Computed values

At the DFT-r2SCAN level, the (221) delta-NiIn surface (no spin) shows a work function Φ of 4.45 eV.

At the DFT-HSE06 level, Cu$_2$Ti$_3$Nb$_2$O$_{12}$ (P$\bar{1}$) shows a computed band gap of 2.00 eV.

According to DFT-r2SCAN, NdNiGe$_3$ (Cmmm) has a root mean square Fermi velocity of 6.49 10⁵ m/s and a plasma frequency anisotropy ω$_p$,mid/ω$_p$,min of 1.8.

At the r2SCAN+D4 level, the (011) surface of HgS (Pnma) shows a surface energy σ of 0.27 J/m2.

According to DFT-HSE06, MgZnGe2As4 (Pc) has a computed minimum direct energy gap of 1.28 eV.

At the r2SCAN+U level, ordered K$_{1.5}$Na$_{1.5}$Ni$_2$O$_4$ (P1) (remark: the magnetic order is undecided) shows a largest site-resolved magnetic moment of 0.77 μ_B, a saturation magnetisation μ_0M_s of 0.09 T and an energy of the lowest non-ferromagnetic order relative to the ferromagnetic state of -0.1 meV per magnetic atom.

At the DFT-r2SCAN level, Cu$_3$Al$_{13}$O$_{26}$H$_{10}$ (R$\bar{3}$m) shows a compression modulus of 177 GPa.

At the DFT-r2SCAN level, Al$_4$Si (R$\bar{3}$m) shows a root mean square Fermi velocity of 14.29 10⁵ m/s, a plasma energy along the a direction of 11.12 eV, a plasma energy along the b direction of 11.12 eV and a Drude plasma frequency for E ∥ c of 11.04 eV.